formula	symmetry	system	functional	remark	result	experimental value
AgAlTe2	I-42d	-	r²SCAN	-	ρ 5.27 g/cc; E_compound − E_competing phases -49 meV per atom; cohesive energy per atom 3.19 eV/atom	-
Cs₂Pd₃Ir₆Te₁₂ (cesium palladium iridium telluride)	P3̄1m, #162	-	r²SCAN	-	magnetic moment per atom 0.0 μ_B/atom	-
Os₂MnSi (osmium manganese silicide)	Fm3̄m, #225	-	r²SCAN	-	magnetic moment per atom 0.0 μ_B/atom	-
CsLiBa₂La₄NF₁₅	Cmmm, #65	(001)-oriented surface	r²SCAN+rVV10	-	depth of the valence band maximum below the vacuum level in semilocal DFT 2.21 eV; electron affinity at the semilocal level -1.45 eV	-
Al₄SiS₈	F4̄3m, #216	-	r²SCAN+rVV10	-	ρ 2.77 g/cc; cohesive energy per atom 4.46 eV/atom	-
Pt₁₃B₂ (platinum boride)	P1̄, #2	(1̄12)-oriented surface	RPBE	-	E_ad of C using RPBE 2.94 eV; adsorption energy of CH₃ calculated with the RPBE functional -0.72 eV; E_ads(C) − E_ads(CH₃) (RPBE) 3.66 eV	-
HgAu₂O(CO₃)	P1, #1	(101)-oriented surface	r²SCAN+rVV10	may be polar	surface formation energy 0.5 J/m^2	-
Ni(BF₄)F	P4/n, #85	-	r²SCAN+U+rVV10	-	formation enthalpy -2.7 eV/atom	-
LiTi5O8	C2/m	-	r²SCAN	the magnetic order is undecided	maximum local magnetic moment 0.44 μ_B; net magnetization 0.10 T; abs(P(E_F)) 51 %	-
AgB₃O₅	P6̄2c, #190	-	r²SCAN	-	ρ 3.16 g/cc; E_compound − E_competing phases 53 meV per atom; cohesive energy per atom 6.10 eV/atom	-
La₄CrHfRu₂O₁₂	P2₁/c, #14	-	r²SCAN	-	modulus of rigidity 62 GPa; Young's modulus of elasticity 168 GPa	-
SiO₂	Im3̄m, #229	-	r²SCAN	-	bulk modulus K 103 GPa	SiO2 (amorphous): bulk modulus 37.8 GPa (298 K)